Calculated properties

r²SCAN+rVV10 run on AgMg2AlTe4 in I-4 finished: bulk modulus = 44 GPa
r2SCAN run on LuAuO2 in R-3m finished: volume = 16 Å³ per atom
PBEsol run on Ti4ON4 in I4/m finished: energy of formation = -2.0 eV per atom
PBEsol run on rhombohedral Mg₂PtAuSnSb in #160 finished: bulk modulus = 88 GPa
r2SCAN run on tetragonal LaZn₂PN₄ in #121 finished: density = 6.20 g/cm³, energy above competing phases = -64 meV/atom, cohesive energy = 4.55 eV/atom
r2SCAN run on orthorhombic Al₂SiCN₂ in #36 finished: density = 3.25 g/cm³, cohesive energy = 5.99 eV/atom
r²SCAN, of the electrons alone, at long wavelengths run on NaBiSiS4 in P4/nnc finished: birefringence = 0.817, refractive index = 2.304
r2SCAN run on Rb3C6F2 in R-3m finished: width of the clear window above the lowest plasmon = 1.27 eV, width of the hyperbolic range of photon energy = 1.55 eV, chroma C* = 80, lightness L* = 66, redness a* = 12, yellowness b* = 79
r²SCAN+rVV10 run on CaSi2Se2 in P-3m1, (10-12) surface finished: surface energy = 0.8 J/m²
r²SCAN+rVV10 run on monoclinic Si₃O₆I in #12, NM calculation finished: energy of formation = -2.7 eV per atom
r2SCAN run on tetragonal Mg₃Zr₂ in #139 finished: density = 3.72 g/cm³, cohesive energy = 3.32 eV/atom, states at Fermi level = 0.526 per eV per atom
r2SCAN run on orthorhombic HgZnSe₂(100) in #33 finished: surface energy = 0.2 J/m²
r2SCAN run on tetragonal Tb₅Fe₁₂Sb₇ in #123 (remark: 4f levels left out) finished: theoretical band gap = 0.0 eV
r2SCAN run on tetragonal ZrSn₂O₆(110) in #136 finished: ionization potential = 7.3 eV
G₀W₀@HSE06 with spin-orbit coupling run on monoclinic Sc₂Te₃ in #12, start: HSE06 finished: margin of the class by G0W0 = 0.84 eV, inversion energy by G0W0 (negative if inverted) = 0.84 eV
r2SCAN run on rhombohedral Y₂Zn₁₆In in #160 finished: density = 7.34 g/cm³, energy above competing phases = 8 meV/atom, cohesive energy = 2.06 eV/atom, states at Fermi level = 0.18 per eV per atom